Compound & Space group & System & Functional & Remark & Result \\
\hline
ordered Hf$_{0.5}$Zr$_{0.5}$O$_{2}$ & Pc, no. 7 & Al$_\text{Zr}$–C$_\text{O}$ complex, alloy with ordered site occupancies, energetically preferred defect structure taken separately for each charge & HSE06 & the pair may not be bound; its two charges lie on unlike sites or axes; not checked against measurements & (3-/0) defect level above the top of the valence band 3.64 eV; pressure coefficient of the (0/-3) charge transition level with respect to the valence band edge 7 meV/GPa; pressure coefficient of E$_{C}$ − ε(0/-3) 4 meV/GPa \\
regular Si-Si bond site in the near-interface region of SiO$_{2}$ on (001)-oriented Si$_{0.75}$Ge$_{0.25}$ pseudomorphically strained to Si & - & z = 1.6 Å into Si$_{0.75}$Ge$_{0.25}$, with z = 0 at interface 1, site surrounded by 1 O and 3 Si nearest neighbours & r2SCAN & one site in one model; shallow levels aren't counted & lowest-energy charge state over the entire Si$_{0.75}$Ge$_{0.25}$ bandgap 0.00 e \\
reaction cyclo[C(CH3)(O)CHCHCHCH]* → (MeCp)* + O* on Ir(211) & - & - & harmonic transition-state theory on rev-vdW-DF2 & this method missed its lab check on barriers & base-10 logarithm of the forward reaction rate constant in s⁻¹ at 200 °C 2.1; base-10 logarithm of the forward reaction rate constant in s⁻¹ at 300 °C 4.0; base-10 logarithm of the forward reaction rate constant in s⁻¹ at 400 °C 5.4; log10 k$_{b}$ (s⁻¹ per site, unit coverages) at 300 °C -4.7 \\
monoclinic HfO$_{2}$ & - & C$_\text{O}$–H$_\text{i}$ complex, charge +1, on the O site with 3 Hf at 2.04 to 2.14 Å, atom: Hf with 6 O at 2.07 to 2.21 Å and 1 C at 2.18 Å, 2.2 Å from the defect & r2SCAN & - & ground-state Bader charge of Hf 2.51 e; Hf Bader charge variation ΔQ with respect to the perfect lattice -0.14 e \\
2-atom Cu cluster on bare hexagonal La2O3(0001) & - & unreacted with the surface & PBEsol & the same calculation in r2SCAN+rVV10 missed its lab check & energy of the heaped or upright form less the flat-lying form 0.29 eV \\
N replacing O, with added H, close to the interface of the a-SiO$_{2}$/a-InGaZnO$_{4}$ heterostructure, model no. 2 & - & d$_{int}$ = 1.5 Å (in a-InGaZnO$_{4}$, from interface #1) & TASK & one site in one model; one charge is only metastable; the glass itself may hold the carrier; the passivant doesn't stay bonded at the defect; the same calculation in HSE06 missed its lab check & +1/0 CTL referenced to the VBM of amorphous InGaZnO$_{4}$ -0.49 eV \\
amorphous InGaZnO$_{4}$ with a surface OH density of 6.9 nm⁻² & - & surface Zn atom (bonded to 4 O, and to F of the adsorbate; 1.3 Å below the adsorbate-free surface's top heavy atom) beside reacted F2 (split into F (on Ga and Zn) and F (on Ga)), surface concentration Γ = 0.86 nm⁻² & HSE06 ΔSCF on r²SCAN+rVV10 geometries & its lab check passed, but had no case like this; one small patch, and a learned potential made the glass; the surface is metastable, as it has a lower form; its calibration, in a metal, may not carry over; other products may be lower & binding energy E$_{b}$ of the zinc 2p3/2 level with respect to the vacuum level of the surface without adsorbates (calibrated to one measured line) 1026.33 eV \\
the gas-phase reaction Ca(dmap)2 → Ca(dmap) + dmap & - & dmap: 1-dimethylamino-2-propoxo & r²SCAN-D4//PBE0-D3(BJ) & not checked against measurements & bond dissociation enthalpy, ΔH_298 416.3 kJ mol⁻¹ \\
α-cristobalite SiO$_{2}$(101) surface with 4.9 single silanol groups per nm² & - & intact adsorbed H2O, surface concentration Γ = 0.61 nm⁻² & r²SCAN on r²SCAN+rVV10 geometries & - & adsorbate-induced VL shift vs. the surface before adsorption -0.35 eV \\
amorphous Si$_{3}$N$_{4}$ surface with 4.3 NH$_{2}$ nm⁻² and 4.3 NH nm⁻² & - & reaction Mo(CO)6 → Mo(CO)5* + CO at a full inhibitor layer of acetylacetone (enol) (bound by Hacac + NH2* → C5H7O2* + NH3; 3.4 per nm²), less one molecule per cell,, 1.16 nm² of surface per supercell & r²SCAN+rVV10 & not checked against measurements; its edge-sharing tetrahedra may be unusually reactive; one patch of a glass that a learned potential made; the slab has a lower form & reaction energy from the separated reactants to the adsorbed products 0.90 eV; ΔE$_{rxn}$ (separated reactants → separated products) 1.03 eV \\
CH$_{3}$N(C)CHC/Ni(111) & - & - & RPBE//rev-vdW-DF2 & the same calculation in rev-vdW-DF2 missed its lab check & formation energy referenced to gas-phase CH$_{4}$, NH$_{3}$ and H$_{2}$ 6.41 eV \\
isolated neutral N–As diatomic system & - & zero of energy at infinitely separated atoms, lowest electronic state obtained & scalar-relativistic PBE0 & not checked against measurements & interaction energy at a separation of 0.4 Å 920.3 eV; interaction energy at a separation of 0.45 Å 654.7 eV; interaction energy at a separation of 0.5 Å 477.0 eV; interaction energy at a separation of 0.6 Å 269.2 eV; interaction energy at a separation of 0.7 Å 162.2 eV; interaction energy at a separation of 0.8 Å 99.42 eV \\
one Cu atom on free-standing pristine monolayer 1T-HfS2 & - & where it lands, in a periodic sheet of 48 atoms & HSE06+rVV10 on r²SCAN+rVV10 geometries & the spin state depends on the k-mesh & HOMO energy relative to the vacuum level on the atom's side -5.09 eV; lowest unoccupied level relative to vacuum on the atom side -4.78 eV \\
gas-phase ion-pair formation e⁻ + nPrCOOH → nPr⁺ (rearranged) + HOCO⁻ + e⁻ & - & parent molecule: butyric acid & ωB97M-V//ωB97X-D3(BJ) & not checked against measurements & thermochemical reaction threshold ΔE(0 K) 9.61 eV \\
Si$_{2}$Ti & Cmcm, no. 63 & unsupported nanowire of diameter 0.55 nm with its axis along [100], made, periodic Ti$_{2}$Si$_{4}$ cell of 6 atoms, current parallel to the wire, at 300 K & PBEsol on rescaled r²SCAN geometries & not checked against measurements; very sensitive to the Fermi level & conductance in the ballistic limit (Fermi energy shifted by -0.2 eV) 4.12 G₀; conductance in the ballistic limit (Fermi energy shifted by -0.1 eV) 3.54 G₀; conductance in the ballistic limit (Fermi energy shifted by +0.1 eV) 1.97 G₀; conductance in the ballistic limit (Fermi energy shifted by +0.2 eV) 2.60 G₀ \\
RhO(cod) adsorbed on Rh(111) & - & cod: 1,5-cyclooctadiene & rev-vdW-DF2 & this method missed its lab check & E$_{f}$ (vs. Rh(s), CH$_{4}$(g), H$_{2}$O(g), H$_{2}$(g)) 7.08 eV \\